Computed values

Task: estimate the r2SCAN result for AlGa2BN2As2 (Pc, no. 7) (superlattice with a 2 + 2 repeat).
Answer: calculated band-gap energy 0.00 eV

Task: estimate the RPBE result for InAlGa2Sb4 (Pmm2, no. 25) (superlattice with a 2 + 2 repeat).
Answer: calculated band-gap energy 0.00 eV